Computed values

DFT (PBEsol) run on SnS2, 2D slab finished: lattice constant a = 3.644 Å, height between the outermost atoms = 2.950 Å
PBE+D3(BJ) run on SnPtSe4 (P-3m1), Zr substituting for Sn, 1 in 4 finished: lattice constant a = 3.804 Å, lattice constant c = 10.74 Å, mean distance from the doped site to its 6 nearest neighbours = 2.686 Å, change in volume per atom = -0.189 %